1. a-LaAlO₃, point defect Al_La, mean over sites: HSE06 (remark: this method missed its lab check; a learned potential made the glass; only 1 of 6 sites gave a value) vertical level above valence band (charge +1 to 0) 2.90 eV, vertical level below conduction band (charge +1 to 0) 2.47 eV
2. a-HZO (Hf:Zr = 87:13): r²SCAN with HSE06's shift (remark: a learned potential made the glass) calculated Tauc gap 5.291 eV, refractive index at 633 nm 2.108